Relaxed structures from a DFT study of these cases:
- the reaction Al(dmae)2* + F* + Hdmae(g) → Al(dmae)3* + HF(g) (dmae = 2-dimethylaminoethoxide) at a top Al atom (originally bonded to 3 F and 3 O) on fluorinated α-Al2O3(0001), with 10.2 F per nm²
- the reaction Al(dmae)3* → Al vacancy + Al(dmae)3(g) (dmae = 2-dimethylaminoethoxide) at a top Al atom (originally bonded to 3 F and 3 O) on fluorinated α-Al2O3(0001), with 10.2 F per nm²
- the reaction Al* + 3 F* → Al vacancy + AlF3(g) at a top Al atom (originally bonded to 3 F and 3 O) on fluorinated α-Al2O3(0001), with 10.2 F per nm²
- the reaction Al* + 3 F* + 3 Hdmae(g) → Al vacancy + Al(dmae)3(g) + 3 HF(g) (dmae = 2-dimethylaminoethoxide) at a top Al atom (originally bonded to 3 F and 3 O) on fluorinated α-Al2O3(0001), with 10.2 F per nm²
- a top Al atom (originally bonded to 3 F and 3 O) carrying 2 dmae (the surface has 2 F fewer; dmae = 2-dimethylaminoethoxide) on fluorinated α-Al2O3(0001), with 10.2 F per nm²
- a top Al atom (originally bonded to 3 F and 3 O) carrying 3 dmae (the surface has 3 F fewer; dmae = 2-dimethylaminoethoxide) on fluorinated α-Al2O3(0001), with 10.2 F per nm²

They can include metastable forms and reference structures, such as a clean host or a free molecule. Learned potentials proposed many of the starting structures, and made any amorphous part.

A slab (Al56C12F25H30N3O73), relaxed in r2SCAN+rVV10 with the first 42 atoms held:
199
Lattice="12.5758 0 0 -6.2879 10.891 0 0 0 30" pbc="T T F"
F 8.126 1.446 6.001
F 3.639 3.002 6.001
F -0.848 4.56 6
F 7.23 6.113 6.001
F 2.74 7.672 6
F -1.755 9.225 6
F 6.331 10.783 6
Al 0.031 0.167 7.603
Al 8.114 1.724 7.604
Al 3.624 3.28 7.603
Al -0.867 4.836 7.604
Al 7.217 6.391 7.604
Al 2.726 7.947 7.604
Al -1.766 9.503 7.603
F 8.436 0.029 8.319
F 3.944 1.584 8.319
F -0.547 3.14 8.318
F 7.538 4.697 8.318
F 3.046 6.253 8.318
F -1.445 7.808 8.318
F 6.639 9.364 8.318
O 11.106 0.622 8.385
O 1.325 1.072 8.357
O 6.614 2.178 8.385
O 9.409 2.628 8.357
O 2.123 3.734 8.385
O 4.918 4.184 8.357
O -2.368 5.29 8.385
O 0.427 5.74 8.357
O 5.716 6.846 8.385
O -4.065 7.295 8.357
O 1.225 8.402 8.385
O 4.02 8.852 8.357
O -3.267 9.957 8.384
O -0.472 10.407 8.357
Al 5.508 1.033 9.221
Al 1.017 2.589 9.221
Al 9.102 4.145 9.221
Al 4.61 5.701 9.221
Al 0.118 7.257 9.221
Al -4.372 8.813 9.221
Al 3.712 10.369 9.221
Al 2.669 0.477 9.543
Al 10.748 2.03 9.535
Al 1.768 5.134 9.544
Al -2.729 6.692 9.539
Al 5.36 8.247 9.536
Al 0.867 9.81 9.541
Al 6.25 3.578 9.553
O -0.205 1.677 10.447
O 4.298 0.109 10.477
O 6.814 0.522 10.498
O 9.61 0.904 10.463
O 2.33 2.086 10.481
O 5.125 2.453 10.489
O 7.878 3.226 10.472
O 10.406 3.648 10.483
O 0.628 4.017 10.472
O 3.388 4.779 10.468
O 5.916 5.191 10.481
O 8.711 5.57 10.477
O -1.11 6.342 10.466
O 1.421 6.755 10.484
O 4.224 7.119 10.463
O 6.991 7.881 10.466
O -3.064 8.302 10.492
O -0.272 8.688 10.479
O 2.494 9.441 10.464
O 5.023 9.856 10.471
O -4.752 10.231 10.457
Al 0.026 0.022 11.264
Al 8.092 1.571 11.305
Al 3.603 3.12 11.333
Al -0.886 4.684 11.293
Al 7.187 6.224 11.295
Al 2.717 7.775 11.284
Al -1.787 9.356 11.292
Al 0.894 2.602 11.828
Al 8.954 4.166 11.825
Al 4.464 5.683 11.824
Al -0.012 7.258 11.809
Al -4.489 8.802 11.809
Al 3.592 10.349 11.794
Al 5.383 1.052 11.868
O 8.394 0.158 12.632
O 11.183 0.48 12.572
O 1.085 0.945 12.598
O 9.202 2.524 12.63
O -0.644 3.242 12.644
O 2.187 3.613 12.639
O 4.699 4.057 12.643
O 0.191 5.624 12.624
O 5.765 6.726 12.625
O 1.274 8.306 12.625
O 3.801 8.692 12.621
O 6.571 9.453 12.611
O -3.195 9.847 12.621
O 3.86 1.669 12.677
O 6.706 2.045 12.685
O 7.449 4.796 12.683
O -2.324 5.166 12.671
O 2.955 6.361 12.666
O 8.305 7.143 12.658
O -1.509 7.922 12.674
O -0.669 10.283 12.724
Al 10.786 2.049 13.447
Al 5.436 8.335 13.539
Al 0.999 9.917 13.515
Al 2.644 0.558 13.581
Al 1.799 5.208 13.619
Al -2.663 6.796 13.597
Al 6.285 3.64 13.66
Al 8.107 1.603 13.938
Al -0.966 4.663 13.891
Al 7.098 6.233 13.881
Al 2.598 7.814 13.872
Al -1.889 9.337 13.882
Al 6.197 10.829 13.854
Al 3.507 3.092 13.95
F 7.004 0.4 14.713
O -0.394 1.487 14.737
F 0.576 4.314 14.704
O 6.785 7.766 14.73
O 2.31 9.354 14.736
O 5.043 9.7 14.687
F -2.259 10.806 14.744
O 9.657 1.131 14.826
O 2.437 1.96 14.778
F 5.078 2.753 14.757
O 7.686 3.089 14.833
O 10.531 3.512 14.848
O 3.156 4.649 14.776
O 6.001 5.139 14.78
O -1.349 6.185 14.784
O 1.49 6.712 14.757
F 4.144 7.235 14.825
O -3.025 8.24 14.754
O -4.859 10.541 14.825
F 8.679 5.633 14.855
F -0.363 8.814 14.884
Al 4.453 5.551 15.443
Al -4.568 8.857 15.408
Al -0.044 7.097 15.464
Al 3.62 10.339 15.535
Al 8.926 3.949 15.695
Al 1.172 1.429 15.845
Al 11.05 2.086 16.06
H 7.003 6.391 16.724
O 11.035 0.406 16.769
O 0.051 2.653 16.79
H 2.528 7.746 16.767
H 0.841 9.524 16.778
O 9.711 2.852 17.016
H 6.172 4.106 16.964
H 1.231 4.327 16.989
F 4.454 5.734 17.096
F -0.066 7.211 17.121
F -4.672 8.854 17.07
F 1.75 0.762 17.276
H 8.651 6.766 17.276
H 7.54 0.229 17.407
N 8.116 4.745 17.438
N 2.832 9.725 17.438
C 7.76 6.176 17.469
H 4.095 8.035 17.547
C 1.393 10.047 17.547
C 0.498 3.759 17.571
C 3.031 8.266 17.576
H 7.16 2.865 17.717
C 6.912 3.924 17.732
H -0.352 4.428 17.757
H 5.611 9.892 17.989
C 4.946 10.76 18.059
H -2.616 5.225 18.298
C 9.605 3.105 18.404
C 9.136 4.533 18.5
H 7.367 6.444 18.453
H 2.611 7.914 18.523
H 1.012 9.746 18.529
C 3.559 10.407 18.544
H 1.849 2.518 18.623
H 11.71 0.608 18.709
H 6.503 4.205 18.707
H 9.309 0.437 18.766
H 8.874 2.425 18.854
H 10.571 2.945 18.893
C 1.139 3.309 18.867
H 1.707 4.153 19.295
H 3.557 9.782 19.442
H 8.71 4.774 19.48
N 0.17 2.78 19.828
H 1.139 0.939 19.997
H -0.77 4.642 20.04
C 0.75 1.725 20.644
C -0.372 3.837 20.661
H -0.017 1.301 21.297
H 1.573 2.091 21.283
H -1.182 3.449 21.284
H 0.392 4.278 21.326

A slab (Al56C12F25H30N3O73), relaxed in r2SCAN+rVV10 with the first 42 atoms held:
199
Lattice="12.5758 0 0 -6.2879 10.891 0 0 0 30" pbc="T T F"
F 8.126 1.446 6.001
F 3.639 3.002 6.001
F -0.848 4.56 6
F 7.23 6.113 6.001
F 2.74 7.672 6
F -1.755 9.225 6
F 6.331 10.783 6
Al 0.031 0.167 7.603
Al 8.114 1.724 7.604
Al 3.624 3.28 7.603
Al -0.867 4.836 7.604
Al 7.217 6.391 7.604
Al 2.726 7.947 7.604
Al -1.766 9.503 7.603
F 8.436 0.029 8.319
F 3.944 1.584 8.319
F -0.547 3.14 8.318
F 7.538 4.697 8.318
F 3.046 6.253 8.318
F -1.445 7.808 8.318
F 6.639 9.364 8.318
O 11.106 0.622 8.385
O 1.325 1.072 8.357
O 6.614 2.178 8.385
O 9.409 2.628 8.357
O 2.123 3.734 8.385
O 4.918 4.184 8.357
O -2.368 5.29 8.385
O 0.427 5.74 8.357
O 5.716 6.846 8.385
O -4.065 7.295 8.357
O 1.225 8.402 8.385
O 4.02 8.852 8.357
O -3.267 9.957 8.384
O -0.472 10.407 8.357
Al 5.508 1.033 9.221
Al 1.017 2.589 9.221
Al 9.102 4.145 9.221
Al 4.61 5.701 9.221
Al 0.118 7.257 9.221
Al -4.372 8.813 9.221
Al 3.712 10.369 9.221
Al 2.666 0.475 9.546
Al 10.751 2.028 9.538
Al 1.767 5.133 9.543
Al -2.729 6.693 9.536
Al 5.362 8.251 9.537
Al 0.869 9.811 9.539
Al 6.249 3.578 9.553
O 4.302 0.112 10.472
O 6.816 0.523 10.496
O 9.614 0.907 10.469
O -0.206 1.673 10.457
O 2.328 2.085 10.482
O 5.122 2.452 10.492
O 7.877 3.225 10.472
O 10.406 3.646 10.484
O 0.627 4.015 10.473
O 3.385 4.779 10.467
O 5.915 5.193 10.481
O 8.711 5.57 10.474
O -1.105 6.338 10.463
O 1.424 6.755 10.485
O 4.224 7.121 10.463
O 6.99 7.883 10.46
O -3.061 8.297 10.481
O -0.268 8.688 10.472
O 2.496 9.444 10.465
O 5.018 9.862 10.476
O -4.752 10.234 10.463
Al 0.025 0.015 11.299
Al 8.091 1.569 11.305
Al 3.599 3.12 11.328
Al -0.888 4.682 11.292
Al 7.188 6.232 11.288
Al 2.721 7.783 11.281
Al -1.788 9.352 11.278
Al 0.889 2.591 11.829
Al 8.95 4.166 11.82
Al 4.467 5.686 11.819
Al -0.001 7.254 11.8
Al -4.492 8.813 11.814
Al 3.604 10.359 11.802
Al 5.373 1.049 11.871
O 8.398 0.164 12.634
O 11.191 0.483 12.609
O 1.082 0.957 12.621
O 9.198 2.53 12.634
O 2.177 3.603 12.643
O 4.691 4.053 12.632
O 0.197 5.616 12.625
O 5.76 6.734 12.624
O 8.303 7.147 12.647
O 1.28 8.305 12.621
O 3.803 8.7 12.634
O 6.553 9.457 12.595
O -3.162 9.837 12.591
O 3.844 1.656 12.692
O 6.702 2.046 12.684
O -0.644 3.238 12.659
O 7.444 4.798 12.675
O -2.321 5.162 12.661
O 2.959 6.361 12.665
O -1.49 7.914 12.655
O -0.656 10.284 12.718
Al 10.785 2.048 13.456
Al 5.447 8.36 13.548
Al 1.001 9.923 13.505
Al 2.626 0.524 13.621
Al 6.274 3.643 13.646
Al 1.798 5.205 13.601
Al -2.65 6.793 13.565
Al 8.099 1.62 13.939
Al 3.488 3.062 13.937
Al -0.968 4.65 13.895
Al 7.087 6.234 13.867
Al 2.6 7.815 13.864
Al -1.879 9.333 13.859
Al 6.243 10.854 13.933
F 7.011 0.406 14.717
F 5.072 2.738 14.733
F 0.578 4.306 14.729
O 6.782 7.75 14.74
O -2.978 8.205 14.725
O 2.3 9.352 14.735
O 5.054 9.715 14.732
O -4.771 10.393 14.679
F -2.223 10.794 14.75
O 9.653 1.138 14.818
O -0.378 1.514 14.832
O 2.425 1.939 14.835
O 7.668 3.109 14.836
O 3.153 4.633 14.754
O 5.99 5.134 14.766
F 8.663 5.658 14.832
O -1.341 6.173 14.769
O 1.496 6.703 14.751
F 4.139 7.242 14.831
O 10.503 3.527 14.854
F -0.348 8.816 14.869
Al 4.446 5.556 15.406
Al -0.046 7.105 15.431
Al -4.52 8.812 15.386
Al 3.594 10.329 15.538
Al 8.895 4.007 15.682
Al 1.17 1.74 16.052
Al 10.943 2.074 16.063
H 4.019 3.181 16.648
H 7.097 6.578 16.705
H 2.442 7.644 16.714
H 0.796 9.53 16.745
H 2.064 4.487 16.784
O 10.79 0.445 16.852
O -0.152 2.787 16.896
F 1.038 0.369 17.024
O 9.589 2.88 16.994
H -3.021 6.756 16.993
F -4.448 8.635 17.049
F 4.306 5.687 17.063
F -0.086 7.2 17.094
H -0.212 4.817 17.322
H 4.08 1.595 17.403
N 8.381 5.055 17.436
H 7.563 0.175 17.464
C 3.742 2.624 17.531
H 6.295 5.193 17.471
C 7.146 5.86 17.512
N 2.774 9.588 17.468
H -2.101 5.381 17.63
H 3.971 7.869 17.579
C 2.914 8.125 17.564
C 1.354 9.98 17.555
N 2.283 2.629 17.691
C 0.212 3.887 17.707
C 1.731 3.997 17.698
C -3.031 5.94 17.71
H 5.549 9.879 17.852
C 4.842 10.691 18.054
H 7.317 3.497 18.31
H 4.227 3.076 18.405
C 9.41 3.067 18.374
C 8.255 4.026 18.495
H 7.133 6.413 18.457
H 2.439 7.751 18.477
H 0.924 9.655 18.509
H 2.093 4.58 18.554
C 3.521 10.2 18.597
H 11.622 0.491 18.743
H -0.162 3.737 18.727
H -3.117 6.365 18.715
H 10.322 3.471 18.826
H 2.398 0.948 18.941
H 9.177 2.122 18.871
H 9.23 0.157 18.963
C 1.974 1.948 18.962
H 0.9 1.847 19.088
H 3.631 9.487 19.42
H 8.204 4.502 19.48
H 2.395 2.522 19.799

A slab (Al56C12F25H30N3O73), relaxed in r2SCAN+rVV10 with the first 42 atoms held:
199
Lattice="12.5758 0 0 -6.2879 10.891 0 0 0 30" pbc="T T F"
F 8.126 1.446 6.001
F 3.639 3.002 6.001
F -0.848 4.56 6
F 7.23 6.113 6.001
F 2.74 7.672 6
F -1.755 9.225 6
F 6.331 10.783 6
Al 0.031 0.167 7.603
Al 8.114 1.724 7.604
Al 3.624 3.28 7.603
Al -0.867 4.836 7.604
Al 7.217 6.391 7.604
Al 2.726 7.947 7.604
Al -1.766 9.503 7.603
F 8.436 0.029 8.319
F 3.944 1.584 8.319
F -0.547 3.14 8.318
F 7.538 4.697 8.318
F 3.046 6.253 8.318
F -1.445 7.808 8.318
F 6.639 9.364 8.318
O 11.106 0.622 8.385
O 1.325 1.072 8.357
O 6.614 2.178 8.385
O 9.409 2.628 8.357
O 2.123 3.734 8.385
O 4.918 4.184 8.357
O -2.368 5.29 8.385
O 0.427 5.74 8.357
O 5.716 6.846 8.385
O -4.065 7.295 8.357
O 1.225 8.402 8.385
O 4.02 8.852 8.357
O -3.267 9.957 8.384
O -0.472 10.407 8.357
Al 5.508 1.033 9.221
Al 1.017 2.589 9.221
Al 9.102 4.145 9.221
Al 4.61 5.701 9.221
Al 0.118 7.257 9.221
Al -4.372 8.813 9.221
Al 3.712 10.369 9.221
Al 2.666 0.475 9.546
Al 10.751 2.028 9.538
Al 1.767 5.133 9.544
Al -2.728 6.694 9.535
Al 5.361 8.251 9.536
Al 0.868 9.811 9.54
Al 6.249 3.577 9.553
O 4.301 0.113 10.474
O 6.815 0.523 10.497
O 9.614 0.907 10.469
O -0.205 1.674 10.457
O 2.328 2.086 10.485
O 5.122 2.452 10.494
O 7.878 3.223 10.471
O 10.407 3.646 10.485
O 0.627 4.016 10.476
O 3.384 4.778 10.468
O 5.915 5.192 10.477
O 8.714 5.569 10.472
O -1.106 6.338 10.465
O 1.423 6.754 10.485
O 4.223 7.121 10.461
O 6.991 7.884 10.457
O -3.06 8.298 10.482
O -0.269 8.688 10.475
O 2.495 9.443 10.464
O 5.018 9.861 10.475
O -4.752 10.234 10.462
Al 0.025 0.015 11.298
Al 8.091 1.568 11.307
Al 3.6 3.12 11.333
Al -0.887 4.682 11.294
Al 7.188 6.23 11.281
Al 2.72 7.782 11.279
Al -1.789 9.354 11.282
Al 0.891 2.593 11.83
Al 8.952 4.165 11.819
Al 4.467 5.684 11.817
Al -0.004 7.254 11.803
Al -4.492 8.814 11.812
Al 3.602 10.358 11.8
Al 5.372 1.05 11.875
O 8.397 0.164 12.631
O 11.193 0.481 12.604
O 1.081 0.96 12.622
O 9.203 2.531 12.637
O 4.69 4.053 12.634
O 0.198 5.615 12.628
O 5.76 6.734 12.611
O 8.304 7.149 12.643
O 1.278 8.305 12.621
O 3.801 8.699 12.632
O 6.553 9.456 12.59
O -3.164 9.838 12.593
O 3.843 1.657 12.698
O 6.704 2.048 12.687
O -0.643 3.238 12.663
O 2.179 3.605 12.651
O 7.444 4.8 12.662
O -2.321 5.16 12.667
O 2.96 6.359 12.663
O -1.493 7.915 12.663
O -0.659 10.286 12.723
Al 10.791 2.041 13.456
Al 5.446 8.356 13.538
Al 1.001 9.926 13.504
Al 2.62 0.529 13.628
Al 6.278 3.646 13.644
Al 1.804 5.205 13.605
Al -2.655 6.795 13.568
Al 8.102 1.628 13.943
Al 3.49 3.065 13.948
Al -0.961 4.651 13.897
Al 7.085 6.233 13.852
Al 2.601 7.812 13.861
Al -1.888 9.335 13.865
Al 6.24 10.852 13.931
F 7.016 0.411 14.72
F 5.076 2.741 14.741
F 0.582 4.303 14.736
O 1.497 6.7 14.745
O 6.769 7.74 14.728
O -2.996 8.21 14.735
O 2.294 9.346 14.734
O 5.054 9.708 14.725
O -4.778 10.392 14.674
O 9.659 1.121 14.802
O -0.389 1.511 14.834
O 2.415 1.947 14.841
O 7.682 3.133 14.827
O 3.162 4.639 14.77
O 5.996 5.134 14.75
F 8.659 5.662 14.815
O -1.34 6.177 14.772
F 4.134 7.236 14.834
F -2.229 10.798 14.754
O 10.52 3.529 14.874
F -0.357 8.818 14.874
Al 4.466 5.555 15.418
Al -0.04 7.109 15.424
Al -4.555 8.812 15.385
Al 3.594 10.31 15.533
Al 8.936 4.023 15.664
Al 1.143 1.769 16.049
Al 10.9 2.043 16.068
H 3.942 3.261 16.659
H 7.058 6.303 16.75
H -3.087 6.96 16.694
H 2.452 7.598 16.712
H 1.96 4.551 16.818
H 0.813 9.498 16.757
O 10.779 0.418 16.851
O -0.211 2.775 16.902
O 9.458 2.78 16.929
F 1.046 0.394 17.017
F -4.588 8.648 17.05
F 4.437 5.68 17.08
F -0.042 7.208 17.088
H -0.34 4.798 17.322
H 4.031 1.683 17.426
H 7.591 0.131 17.492
C 3.676 2.707 17.546
H 6.604 4.771 17.519
N 8.683 5.151 17.462
N 2.793 9.537 17.471
C 7.281 5.622 17.564
H -1.947 5.951 17.584
C -2.97 6.311 17.551
H 3.987 7.816 17.57
C 2.931 8.075 17.56
C 1.376 9.935 17.569
N 2.216 2.683 17.701
C 0.11 3.883 17.715
C 1.629 4.037 17.722
H 5.568 9.841 17.806
C 4.862 10.646 18.036
H 7.771 2.535 18.069
C 8.823 2.829 18.178
H 4.151 3.176 18.416
H 7.14 6.162 18.504
H -3.189 6.887 18.454
H 2.458 7.698 18.475
H 0.948 9.602 18.522
C 8.972 4.264 18.626
H 1.967 4.614 18.592
C 3.554 10.142 18.597
H 11.654 0.439 18.723
H -0.276 3.723 18.73
H 2.361 0.994 18.938
H 9.3 2.151 18.889
H 10.01 4.424 18.916
H 9.264 0.09 18.983
C 1.918 1.985 18.966
H 0.846 1.863 19.089
H 3.683 9.418 19.408
H 8.33 4.525 19.471
H 2.326 2.561 19.807
